DFT results

rigid-ion Morse (force field) predicts that ordered ZnSn$_{0.5}$Ge$_{0.5}$O$_3$ (Ima2, orthorhombic) has a volume per atom of 15.3 Å³ per atom.